Simulation summary

Within rev-vdW-DF2, the band of the Si-O stretch of O bonded to Hf and Si (mixed with the umbrella of SiH3 bonded to O; antisymmetric Hf-O stretch of O bonded to Hf and Si; the lower in wavenumber of 2 such; one mode per cell) at the reacting site after the step Hf-O-H* + SiH3(NiPr2) → Hf-O-SiH3* + HNiPr2 (earlier: HfCl4 binds at O-H and loses Cl as HCl, then H2O replaces the grafted group's Cl with OH, releasing HCl (three times)) on α-cristobalite SiO2(101) with 4.9 single silanols per nm² (1.6 nm² cell) (remark: not checked against measurements; the product may have lower forms) is found to have an infrared intensity per cell for polarization perpendicular to the surface of 340 km/mol.

Within PBEsol, the band of the bend of OH bonded to Si (mixed with the motion of the slab's own bonds; Si-O stretch of OH bonded to Si; 8 modes per cell) at the reacting site before the step O-H* + HfCl4 → O-HfCl3* + HCl on OH/Si(111) at 1 ML coverage (one OH atop each surface Si) (supercell cross-section 1.2 nm²) (remark: not checked against measurements; an idealized termination) is found to have an infrared intensity per cell for polarization perpendicular to the surface of 240 km/mol.